1. Al10Cu4Ru in R-3m, rhombohedral: RPBE (remark: doubtful: it includes the strain energy of another functional's geometry) energy of formation -0.20 eV/atom
2. costibite CoSbS in Pmn21, (100) surface, 3.6 Å film: GGA-PBE ionization energy 4.84 eV
3. FeHfGe in P-62m, hexagonal: SevenNet-0 (machine-learned potential) energy of formation -0.60 eV/atom
4. alpha-quartz GeO2 in P3121, (0001) surface, 5.8 Å film: PBE0@PBE computed band gap 4.55 eV; vs expt.: bulk GeO2 (hexagonal, quartz type, P3121): band gap 6.6 eV